DFT results

We ran r2SCAN+rVV10 on Y-Ta co-doped m-ZrO$_{2}$ (P21/c), 6.25 cat% Y and 6.25 cat% Ta (clamped to the polar phase's (001) plane at -2% biaxial strain, in its own lowest orientation, one quasi-random Zr28Y2Ta2O64 cell) and found that its monoclinic angle is 97.8 degrees, its volume per cation site is 34.10 Å³ and its mean in-plane stress (positive if tensile) is -9.5 GPa.